Calculated properties

crystal	space group	system	functional	remark	result
C15 TaV2	-	point defect Li(V), 1 of 16 replaced	DFT-r2SCAN	-	density of states within about 0.4 eV of the Fermi level 1.035 states/eV per atom
MnAu14Ge	Amm2	point defect Au(i)[0], 32-atom supercell	DFT-PBEsol	-	density of states within about 0.4 eV of the Fermi level 0.355 states/eV per atom; spin polarisation near the Fermi level -9.07 %; net spin moment of the cell 7.726 μB; largest spin moment on one atom 3.702 μB
A15 Mo3Si	-	point defect Pd(Si), 12.5% Pd doping	r2SCAN+SOC	-	density of states within about 0.4 eV of the Fermi level 0.463 states/eV per atom
Ruddlesden-Popper K3Cu2F7	-	-	DFT (LDA)	-	density of states within about 0.4 eV of the Fermi level 0.306 states/eV per atom; largest spin moment on one atom 0.001 μB
Hf4Ti3C3N4	R3m	Mn substituting for Ti (site 2 of 3), 11.1% Mn	DFT-PBEsol	-	density of states within about 0.4 eV of the Fermi level 0.314 states/eV per atom; spin polarisation near the Fermi level 7.93 %; net spin moment of the cell 4.07 μB; largest spin moment on one atom 3.539 μB
Sc3Pt2Zn9	C2/m	point defect V(Pt)[0], 28-atom supercell	r2SCAN+SOC	-	density of states within about 0.4 eV of the Fermi level 0.501 states/eV per atom
Pd8SnAs2	P-1	-	DFT-HSE06	-	density of states within about 0.4 eV of the Fermi level 0.286 states/eV per atom
PtPdAuBi	F-43m	-	TM	doubtful	density of states within about 0.4 eV of the Fermi level 0.387 states/eV per atom